Computed values

According to DFT-PBEsol, cubic BaTiO3 (-0.5% uniaxial strain parallel to [110]) has a lowest q = 0 optical phonon frequency ν_opt (minus sign if imaginary) of -193.1 cm^-1, a relative permittivity εr (electronic contribution, averaged over directions) of 6.723 and a long-wavelength refractive index n∞ averaged over polarisation directions of 2.593. When unstrained BaTiO3 (P4mm) is measured, the electronic permittivity is 5.76 (approximate, square of visible refractive index 2.4). When unstrained BaTiO3 (cubic, Pm-3m) is measured, the refractive index is 2.4 (single crystal, approximate, above Curie point, interferometry).
According to Stillinger-Weber (force field), wurtzite CdS (+2% uniaxial strain parallel to [11-20]) has a lowest q = 0 optical phonon frequency ν_opt (minus sign if imaginary) of 95.61 cm^-1.